Simulation summary

Task: estimate the PET-OMat-S (machine-learned potential) result for TiMn2B4 (space group Immm).
Answer: bulk modulus B0 264 GPa